Computed values

## rhombohedral GaInSSe (space group R3m, #160), sheet, 2L
PBE+D3(BJ) results
remark: doubtful
ionization potential (IP): 5.29 eV

## orthorhombic LaInO3 (space group Pnma), (100) surface, 5.9 Å film
PBEsol results
ionization potential (IP): 5.44 eV

## alpha-cristobalite silica (space group P4₁2₁2, #92), (100) facet, 7.4 Å thin film
PBE results
ionization potential (IP): 7.99 eV
experiment: SiO2 (amorphous): ionisation energy 9.4 eV

## trigonal Cl₂CsRb (space group P3̄m1, #164), (101̄0) facet, 4.0 Å thin film
HSE06@PBE results
ionization potential (IP): 7.02 eV